Calculated properties

* HfSn3S6Se2 (space group P3m1): r2SCAN+D3(BJ) calculated widest DOS gap near the Fermi level E_F 0.763 eV, calculated highest occupied to lowest unoccupied eigenvalue gap 0.763 eV
* YFeSi (space group P4/nmm), neutral Fe vacancy, 24-atom cell: vdW-DF3-opt1 density of electronic states g(E) within roughly 0.4 eV on either side of the Fermi level 0.932 states/eV per atom
* Cs2S3TeY2 (space group No. 156), (11-20) slab, film thickness 10.3 Å: HISS+SOC CBM depth below vacuum 1.51 eV
* Bi2Hf6Hg (space group No. 189): HSE06 enthalpy of formation -0.17 eV/atom
* AlFe2Ge (space group No. 225), substitutional silicon impurity at the germanium site (SiGe), 1 of 8 replaced: r2SCAN substitution energy -1.08 eV
* NaVF4 (space group P21/c), (001) surface, 11.0 Å film: HISS CBM depth below vacuum 3.04 eV
* F5GeSb (space group No. 1): LC-ωPBE calculated electronic band gap 11.05 eV
* Bi3Mo4N12Y (space group No. 5): PBEsol reciprocal of the direction-averaged inverse hole effective mass 0.933 m_0, median optical transition energy 3.855 eV, mixing enthalpy with respect to C2/c YMoN3 and C2/c BiMoN3 -0.417 meV/atom